Simulation summary

H interstitial defect in amorphous Ga2O3 by HISS (remark: a learned potential made the glass; not checked against measurements; leaves out levels buried in the valence band; some of its traps are shallow in r2SCAN, and may ionise in a larger cell) → standard deviation over sites of the filled Kohn-Sham defect level (charge -1, as a hydroxyl beside two trapped electrons) 0.60 eV
Si–Cl cleavage reaction of SiH3-Cl with OH⁻ in water, 3 further explicit waters, etchant at 1 mol/L, direct path with no adduct by ωB97M-V/SMD//B3LYP-D4 (remark: this method missed its lab check; no saddle was found, so a constrained structure stands in for it) → electronic energy of the transition state relative to the separated reactants (Si-O forms, Si-Cl breaks and H transfer) -17.1 kJ/mol
wurtzite-phase ZnO (0001) layer between two grounded N-terminated TaN (111) contacts, 8 cation planes thick, rock-salt TaN strained to fit the film, abrupt single-domain model by HSE06 band edges on the r²SCAN+rVV10 line-up (remark: this method missed its lab check; an electrode reconstructed; sensitive to the k-mesh; carriers spilled into the film in r2SCAN+rVV10, so barriers and fields reflect a pinned band edge, not the interface) → φBn at the interface where P points from the electrode into the film -0.49 eV, n-type Schottky barrier with polarisation pointing towards the interface 0.21 eV, φBp at the interface where P points from the electrode into the film 3.05 eV, hole barrier height for polarization directed toward the interface 2.34 eV
rhombohedral indium gallium zinc oxide (space group R3m), Re_Ga by DFT-HSE06 (remark: spin-orbit coupling matters here, and is left out; less sure for a partly filled d or f shell; the host's gap may be too narrow) → (+/0) charge transition level above the VBM 2.81 eV, donor ionization energy (+/0) 0.23 eV
α-quartz SiO2(0001) with 9.7 geminal silanols per nm², etch step (*O)2SiF2 + H2O(g) → (*O)SiF2(OH) + *OH (H2O breaking the Si-O back bond), 1.44 nm² cell by ωB97M-V//r²SCAN+rVV10 with a CCSD(T) cluster correction (remark: r2SCAN+rVV10 missed its lab check on barriers) → intrinsic activation energy (relative to the adsorbed reactant) 1.61 eV, TS energy relative to separated reactants 0.93 eV, reverse barrier 1.15 eV
wurtzite Al0.75Sc0.25N with 16.7% La on the cation sublattice, (0001) film at +3% biaxial strain, one quasi-random Al28Sc12La8N48 cell by DFT-r2SCAN (remark: not checked against measurements) → lattice parameter a 3.471 angstrom, c-axis lattice constant 5.035 angstrom
*Al(CH3)3F + *RuF4 → *Al(CH3)2F + *Ru(CH3)F4 on Al-terminated RuAl(100) by harmonic transition-state theory on optB88-vdW//rev-vdW-DF2 (remark: the same calculation in rev-vdW-DF2 missed its lab check on barriers; the barrier may be too low, as DFT didn't follow the whole path; only an estimate, as no saddle converged) → log10 of the site-normalized forward rate constant in s⁻¹ at unit coverages, 200 °C 3.1, log10 of the site-normalized forward rate constant in s⁻¹ at unit coverages, 300 °C 4.9, log10 of the site-normalized forward rate constant in s⁻¹ at unit coverages, 400 °C 6.1, log10 kb (s⁻¹ per site, unit coverages) at 300 °C 4.6
first intermediate in the aqueous cleavage of the Ge-O bond of GeCl3-OGeH3 (a cluster model of GeO2) by water, 3 further explicit waters, in pure water, associative path; at this point: adduct by B3LYP-D4/C-PCM → d(Ge–O) for the bond to the leaving group 1.776 angstrom
gaseous Al(dmae), name: (2-dimethylaminoethoxo)aluminium by ωB97X-D3(BJ) → Hirshfeld charge of the aluminum atom 0.08 e, Hirshfeld charge on the 2-dimethylaminoethoxo ligand -0.08 e
dissociation of adsorbed CH2C into adsorbed CHC and H on W(110) by rev-vdW-DF2 (remark: this method missed its lab check) → ETS − EIS, with the adsorbed reactant as initial state 0.18 eV
zero-bias junction of FE HfO2(001) (Pca2_1) with Ta-terminated TaC(111) on both sides, 8 cation planes thick, rock-salt TaC strained to fit the film, abrupt single-domain model, polarization counted from cubic fluorite by r²SCAN+rVV10 (remark: not checked against measurements) → min. principal electrode strain for lattice matching to the film (tensile > 0) -4.5 %, principal strain ε_max of the electrode constrained to the film lattice (negative if compressive) -4.3 %
Cu2O(100) with 5.6 bridging OH per nm² (a model of copper's native oxide), reaction HfCl4 → HfCl3* + Cl* at a full inhibitor layer of (dimethylamino)trimethylsilane (bound by SiMe3(NMe2) + H* → SiC3H9* + C2H7N; 2.8 per nm²), less one molecule per cell,, 1.43 nm² cell by optB88-vdW//r²SCAN+rVV10 (remark: not checked against measurements) → reaction energy to the adsorbed products, relative to the separated reactants -1.71 eV
zinc-blende GeSi (space group F-43m), interstitial P, ordered model, charge +1, no free-carrier scattering, 1e20 defects/cm³ by PBEsol (partly with r²SCAN force constants) + T-matrix and Boltzmann transport (remark: the same calculation in r2SCAN missed its lab check on dopants that give free carriers; from a small supercell, whose images affect the defect strongly; the real, disordered material conducts heat much less well; the force constants are rough) → decrease in the lattice contribution to the thermal conductivity at room temperature 55 %, increase in thermal resistivity at room temperature 11 m K/kW
a free-standing (010) film of 6 cation layers cut from brookite (Pbca) TiO2, indexed on a 9.2 × 5.4 × 5.1 Å cell, bare by one-shot HSE06 on r²SCAN+rVV10 orbitals and geometries (remark: not checked against measurements; the k-mesh can miss a band edge) → average ionization potential of the two surfaces 8.27 eV
gaseous Al(NH2)2, name: diamidoaluminium by ωB97X-D3(BJ) → Hirshfeld charge of the aluminum atom 0.40 e, Hirshfeld fragment charge of each amide (NH2) ligand -0.20 e, Hirshfeld spin density on Al 0.85, Hirshfeld spin population of each amido (NH₂) group 0.07
a-GaZnO (Ga:Zn = 1:2), Zn atom (bonded to 4 O at 1.92 to 2.04 Å), defect-free, quenched sample 2 by HSE06 on r²SCAN geometries (remark: such values missed their lab check; a learned potential made the glass) → zinc-67 quadrupolar coupling C_Q 19.3 MHz